Compound	System	Method	Remark	Result
fluorinated monoclinic HfO2(-111), with 18.3 F per nm²	surface Hf atom (bonded to 4 F and 4 O; 2.2 Å below the adsorbate-free surface's top heavy atom) beside intact adsorbed W(CO)6, coverage 0.76 per nm²	HSE06 ΔSCF on r2SCAN+rVV10 geometries	its lab check passed, but had no case like this; the surface is metastable, as it has a lower form; its calibration, in a metal, may not carry over; a bond of the surface opens; less sure, as electrons probably drifted into a level that the hole pulls down; less sure for a transition metal in a compound	binding energy E_b of the hafnium 4f7/2 level with respect to the vacuum level of the surface without adsorbates (calibrated to one measured line) 24.89 eV
non-crystalline In-Ga oxide of metal composition In:Ga = 2:1	Ga atom (neighbours O at 1.81, 1.84 and 1.90 Å; H at 1.66 Å; nearest metal In at 3.06 Å; 1.66 Å from the defect) at an O vacancy holding two H (charge +2; as one H on metal and a hydroxyl; the missing O was bonded to 2 In and 2 Ga; nearest metals Ga at 1.9 Å, In at 2.2 Å, In at 2.3 Å, Ga at 3.3 Å and Ga at 3.5 Å)	r2SCAN ΔSCF	not checked against measurements; a learned potential made the glass; without the cell's charged background, about 0.2 eV higher per unit of positive charge	Ga 2p core-level binding energy shift relative to the Ga average in the defect-free film 0.23 eV
intermediate of the gas-phase ligand exchange Ir(EtCp)(CO)2 + AlCl3 → IrCl(CO)2 + Al(EtCp)Cl2	singlet, with both the old and the new bonds	ωB97X-D3(BJ)	-	aluminum–carbon distance for the bond that the reaction forms 2.02 Å; Mayer bond order of the Al–C bond formed in the reaction 0.95
amorphous In-Ga-Zn oxide (In:Ga:Zn = 10:1:1)	O atom (neighbours In at 2.07 Å (which has 4 O), In at 2.14 Å (5 O), In at 2.17 Å (5 O); 2.42 Å from the defect) at an O vacancy (charge 0; the missing O was bonded to 4 In; nearest metals In at 1.8 Å, In at 2.0 Å, In at 2.4 Å, In at 2.7 Å and In at 3.9 Å), 1 eV broadening, energy scale calibrated to ZnO's measured peak	r2SCAN with a full core hole	not checked against measurements; a learned potential made the glass	O K-edge absorption intensity at the top of peak 1 of 4 (as a cross section) 0.92 Mb; cross section at the 2nd of 4 maxima in the O K-edge NEXAFS 0.61 Mb; oxygen K-edge X-ray absorption cross section at peak 3 of 4 0.60 Mb; O K-edge XAS peak cross-section (peak 4 of 4) 0.62 Mb